Calculated properties

r2SCAN gives Ca2HfRh5Si2 (P4/mbm) a width of the photon-energy range with hyperbolic dispersion of 0.00 eV and an average interband ε₂ between 800 and 2500 nm of 29.

r2SCAN gives rhombohedral La₆CoNiAg₂ (R3̄) a width of the photon-energy range with hyperbolic dispersion of 0.00 eV and an average interband ε₂ between 800 and 2500 nm of 42.